Calculated properties

crystal  space group  system  observed  method  enthalpy of formation [eV atom⁻¹]
orthorhombic NiVTe2  Pmna, orthorhombic  -  -  r²SCAN+rVV10  -0.4
monoclinic zinc metasilicate  C2/c, monoclinic  -  ZnSiO3 (phase not stated): formation enthalpy = -1263 kJ/mol (298 K)  DFT-r2SCAN  -2.3
trigonal zirconium oxynitrate  P-31c, trigonal  -  -  r²SCAN+rVV10  -1.1
monoclinic Sr2MgIn2N4  P2_1/m, monoclinic  -  -  DFT-r2SCAN  -0.6
lithiated spinel LiTiO2  -  -  -  DFT-r2SCAN  -2.8
PdGeS3  Pmma  -  -  rev-vdW-DF2  -0.4
monoclinic Sc3AsSe6  C2/c, monoclinic  -  -  r²SCAN+rVV10  -1.5
orthorhombic MgAuO2(NO3)  Pbca, orthorhombic  no spin  -  r²SCAN+rVV10  -1.0
InTiIrO5  Cc  -  -  r²SCAN+U  -2.0
cubic Sn2ClF3  P2_13, cubic  -  -  DFT-r2SCAN  -2.1
AuAl2TiS5  P3m1  -  -  r²SCAN+rVV10  -1.1
tetragonal CsFeTe2  I-4m2, tetragonal  -  -  r²SCAN+rVV10  -0.6